DFT results

3C-silicon carbide, (110) face, 7.7 Å film with H-terminated surfaces
functional: PBE0@PBE
theoretical smallest valence-to-conduction band gap at the same k-point: 3.812 eV
experiment: bulk SiC (cubic, F-43m): smallest direct gap = 6.0 eV (300 K)

tin (Sn), (110) film, ca. 10 Å thick
functional: PBE
theoretical bandgap: 0.00 eV